Computed values

C10H12N4O5Se in P1 by DFT-LDA (remark: doubtful) => me* 4.74 m_e
In2Al3AsP4 in R3m, rhombohedral, (0001) plane strained biaxially by +1.6% by GGA-PBEsol => me* 0.36 m_e
SnGeSi4N8 in I-4, tetragonal by GFN1-xTB (tight binding) => me* 1.09 m_e
Mg2Ga2S2Se3 in P-3m1, trigonal by r2SCAN+D3(BJ) => me* 0.17 m_e
MoSbF6 in P3, trigonal by GGA-PBEsol (remark: not the ground state) => me* 1.07 m_e
CoAu3C6N6 in P-31m by DFT-LDA => me* 1.51 m_e
cesium sodium scandium chloride double perovskite in Fm-3m, cubic, +2% biaxial strain parallel to (001), zero out-of-plane strain by GGA-PBEsol (remark: doubtful: the result may have an error that comes from the set-up or the analysis) => me* 2.88 m_e
MgZnO2 in Cm, monoclinic, (001) plane strained biaxially by -1.6% by PBEsol+D3 => me* 0.26 m_e